When Nb₂Br₇F₃ (C2) is calculated with an optimally tuned hybrid (PBE-based, with a spin-orbit correction), the computed E_g,dir − E_g,fund (OT hybrid functional) is 0.01 eV. When CeCoSi2 (Cmcm) is calculated with r2SCAN (remark: the magnetic order is undecided), the maximum local magnetic moment is 0.35 μB, the J_s is 0.00 T, the magnitude of the spin polarisation of the Fermi-level density of states is 0.0 % and the E(lowest non-FM order) − E(FM) is -2 meV per magnetic atom.